DFT results

Formula & Space group & Method & Volume per atom [Å³ per atom] \\
\hline
CsAg2VO4 & I-42d & r2SCAN+rVV10 & 15.8 \\
Ta6Ni8Be15 & Fm-3m & DFT (r2SCAN) & 10.3 \\
CsSc13In12Hf5Se36 & P-1 & r2SCAN+rVV10 & 26.9 \\
Mo2GeB2 & Pmmn & DFT (r2SCAN) & 11.2 \\
Ag2HgSiO4 & Fmm2 & hybrid DFT (HSE06) & 14.6 \\
Sr21Zn41Si3P40 & P3 & LAK & 21.3 \\
Rb2LuHfO3N & Pnma & r2SCAN+rVV10 & 15.7 \\
NaBeN & P63/mmc & DFT (r2SCAN) & 9.9 \\